First-principles data

[GGA-PBE] HfZrTiSiO8 [P2, monoclinic], -1% isotropic strain within the (100) plane (remark: doubtful): hole effective mass m_h* harmonically averaged over directions = 2.757 m_0
[r²SCAN] TiSiO4 [Pmc21, orthorhombic] (remark: doubtful): conduction-band effective mass = 2.16 m_0